GaGd (space group Cmcm); r²SCAN; elastic constant (C44): 41.7 GPa; elastic constant (C55): 68.4 GPa; elastic constant (C66): 38.0 GPa
VBaSe3 (space group Cmc21); r²SCAN+rVV10; electrons per atom (filled shells, Ba 5p): 6.0; band centre from the Fermi level (filled shells, Ba 5p): -13.48 eV; electrons per atom (filled shells, V 3d): 3.8; band centre from the Fermi level (filled shells, V 3d): -2.46 eV; electrons per atom (filled shells, Se 4p): 4.8; band centre from the Fermi level (filled shells, Se 4p): -2.92 eV
rock-salt gadolinium antimonide; r²SCAN+rVV10; colour CIELAB (L*): 69; colour CIELAB (a*): 2; colour CIELAB (b*): 3; colour CIELAB (C*): 4
In5TlSe7 (space group P21/m); r²SCAN+rVV10; elastic constant (C46): 0.7 GPa